First-principles data

When the neutral point defect Ba_i in Ba2Mg3AlGe4 (#115) (30-atom cell) is calculated with optB88-vdW, the density of states within about 0.4 eV of the Fermi level is 0.224 states/eV per atom.

When the neutral point defect Sc_Hf (site 1 of 2) in ordered Sc1.5In0.5HfN3 (#6) (24-atom cell) is calculated with r2SCAN+D3(BJ), the density of states within about 0.4 eV of the Fermi level is 0.162 states/eV per atom.

We ran r2SCAN+SOC on the point defect Mg_Sc in CaScPt2Ga2 (#164) (1 in 6) and found that its density of states within about 0.4 eV of the Fermi level is 0.501 states/eV per atom.

When RhPdGa (#107) is calculated with PBEsol, the density of states within about 0.4 eV of the Fermi level is 0.678 states/eV per atom.

We ran r2SCAN+rVV10 on W4Ir4MnCo7 (#8) (far pair) and found that its density of states within about 0.4 eV of the Fermi level is 0.592 states/eV per atom, its spin polarisation near the Fermi level is -3.33 %, its net spin moment of the cell is 18.08 μB and its largest spin moment on one atom is 3.185 μB.

When the neutral point defect Te_Sn in SnSbTe3 (#2) (30-atom cell) is calculated with HSE06, the density of states within about 0.4 eV of the Fermi level is 0.324 states/eV per atom.

We ran LDA on the point defect Fe_Al (site 2 of 5) in titanium trialuminide (TiAl3) (#139) (8.33% Fe) and found that its density of states within about 0.4 eV of the Fermi level is 0.559 states/eV per atom, its spin polarisation near the Fermi level is -9.30 %, its net spin moment of the cell is 0.984 μB and its largest spin moment on one atom is 1.134 μB.

We ran HSE06 on Co3Ni5Cu2 (P3m1) (remark: doubtful: the cell isn't fully relaxed) and found that its density of states within about 0.4 eV of the Fermi level is 0.401 states/eV per atom, its spin polarisation near the Fermi level is -44.49 % and its largest spin moment on one atom is 2.140 μB.

We ran PBEsol on PtPd9Sn2 (P4/mmm) and found that its density of states within about 0.4 eV of the Fermi level is 0.921 states/eV per atom.

When MgAg8Sn2 (#2) is calculated with LDA, the density of states within about 0.4 eV of the Fermi level is 0.287 states/eV per atom.

When Ba3FeSn2O9 (#164) is calculated with vdW-DF-cx, the density of states within about 0.4 eV of the Fermi level is 0.145 states/eV per atom, the spin polarisation near the Fermi level is 32.08 % and the largest spin moment on one atom is 3.216 μB.

When the point defect H_O in Bi3Se3O (#176) (1 in 4) is calculated with r2SCAN+D3(BJ) (remark: doubtful), the density of states within about 0.4 eV of the Fermi level is 0.371 states/eV per atom.

When Ni2Pd3AuZn6 (#107) is calculated with r2SCAN (remark: doubtful), the density of states within about 0.4 eV of the Fermi level is 0.274 states/eV per atom.

We ran r2SCAN on BaIrNiCu (R3m) and found that its density of states within about 0.4 eV of the Fermi level is 0.734 states/eV per atom.

When the point defect Hf_Ti in Ti2Co3Si (#194) (1 in 12) is calculated with HISS, the density of states within about 0.4 eV of the Fermi level is 0.510 states/eV per atom.

We ran r2SCAN+SOC on a neutral Mg interstitial in Mg3RuRh2Sn3 (P-62m) (27-atom cell) and found that its density of states within about 0.4 eV of the Fermi level is 0.407 states/eV per atom.

We ran r2SCAN+SOC on Rh2Ag3AuZn6 (#107) and found that its density of states within about 0.4 eV of the Fermi level is 0.248 states/eV per atom and its energy of mixing from RhAu2Zn3 and RhAg2Zn3 in the P4/mmm structure is -8.948 meV/atom.

We ran LDA on Al substituting for Ga in Sc5Ga2Te (Fmmm) (1 in 8) and found that its density of states within about 0.4 eV of the Fermi level is 1.192 states/eV per atom.

We ran HSEsol on TiNbAl2 (P4/mmm) and found that its density of states within about 0.4 eV of the Fermi level is 0.441 states/eV per atom.

We ran PBEsol on LaIr2GaGe (#129) and found that its density of states within about 0.4 eV of the Fermi level is 0.575 states/eV per atom.

When the point defect Al_Fe in Fe2Pd5 (#2) (1 in 8) is calculated with HSE06 (remark: doubtful: the cells may be in different spin or electronic states, so their differences needn't come from the stated change), the density of states within about 0.4 eV of the Fermi level is 0.328 states/eV per atom, the spin polarisation near the Fermi level is -35.01 %, the net spin moment of the cell is 28.37 μB and the largest spin moment on one atom is 3.665 μB.

When Si substituting for Cr in L12 CrPt3 (Pm-3m) (1 in 8) is calculated with HSE06, the density of states within about 0.4 eV of the Fermi level is 0.757 states/eV per atom, the spin polarisation near the Fermi level is 30.14 %, the net spin moment of the cell is 24.62 μB and the largest spin moment on one atom is 3.656 μB.

We ran BEEF-vdW on In3Sn (I4/mmm) (remark: doubtful) and found that its density of states within about 0.4 eV of the Fermi level is 0.407 states/eV per atom.

When a neutral Ge vacancy in Cu7Ge (Fm-3m) (32-atom cell) is calculated with N12-SX, the density of states within about 0.4 eV of the Fermi level is 0.217 states/eV per atom.

We ran HSE06 on the neutral point defect H_i in RhCo3 (#194) (24-atom cell) (remark: doubtful: the cells may be in different spin or electronic states, so their differences needn't come from the stated change) and found that its density of states within about 0.4 eV of the Fermi level is 0.347 states/eV per atom, its spin polarisation near the Fermi level is -41.50 %, its net spin moment of the cell is 41.28 μB and its largest spin moment on one atom is 2.228 μB.

When CuAu-I-type MnNi is calculated with LDA, the density of states within about 0.4 eV of the Fermi level is 0.987 states/eV per atom, the spin polarisation near the Fermi level is -24.03 %, the largest spin moment on one atom is 3.213 μB, the magnetocrystalline anisotropy (positive for an easy axis) is -0.003 meV/atom, the magnetocrystalline anisotropy per volume (positive for an easy axis) is -0.045 MJ/m³ and the orbital moment of the most magnetic element is 0.028 μB.

We ran HSE06 on Sr2Pt3InGe4 (#115) and found that its density of states within about 0.4 eV of the Fermi level is 0.336 states/eV per atom.

We ran N12 on the point defect S_N in Hf3Zn3N (#227) (1 in 4) and found that its density of states within about 0.4 eV of the Fermi level is 0.586 states/eV per atom.

We ran r2SCAN+SOC on a neutral Ag vacancy in AuAg2In (I4/mmm) (36-atom cell) and found that its density of states within about 0.4 eV of the Fermi level is 0.291 states/eV per atom.

We ran PBEsol on Ga substituting for Sn (next to 3 S, 2 Se and 1 Te) in Sn4S3Se2Te3 (Cm) (1 in 8) and found that its density of states within about 0.4 eV of the Fermi level is 0.284 states/eV per atom.

We ran GAM on the neutral point defect In_Pd in PdIn2 (#140) (24-atom cell) and found that its density of states within about 0.4 eV of the Fermi level is 0.408 states/eV per atom.

When Hf2MnFe3 (#166) is calculated with HISS, the density of states within about 0.4 eV of the Fermi level is 0.303 states/eV per atom, the spin polarisation near the Fermi level is -6.82 % and the largest spin moment on one atom is 3.296 μB.